Simulation summary

HSE gives a (101̄0)-oriented surface of TlPdGd (P6̄2m) (t_film = 6.7 Å) an electron work function of 3.39 eV.
r²SCAN predicts that a (11-20) film of ScMoC2 (about 8 Å thick (on the ordered crystal's own axes), with Y for the outermost Sc) (remark: doubtful) has an electron work function of 3.11 eV.
r²SCAN predicts that a (0001)-oriented surface of CrSi2-type TaGe₂ (t_film = 9.0 Å) has an electron work function of 4.40 eV.
r²SCAN gives the (11-20) surface of PdCu2Sn2 (P-6m2) (6.6 Å film) an electron work function of 4.64 eV.